With r²SCAN, we obtain for an excess helium atom in a-WSi2 (averaged over structural models) (remark: not checked against measurements; a most stable site has a host atom moved to another place, and a lower one may have been missed; a learned potential made the glass) a zero-point correction to the solution energy at the most stable site (from He gas) of 0.08 eV and a ZPE contribution to the diffusion activation energy of 0.00 eV.